Computed values

With r2SCAN meta-GGA, we obtain for Cd2MgZnSe4 (Pm) (remark: doubtful: it includes the strain energy of another functional's geometry) an enthalpy of mixing ΔH_mix from the Pmc21 end members CdZnSe2 and CdMgSe2 of 4.122 meV per atom.